With r²SCAN, we obtain for CsKUBr6 in F-43m (remark: doubtful) a density of states within about 0.2 eV of the Fermi level of 0.935 states/eV per atom and a spin polarisation near the Fermi level of 100 %.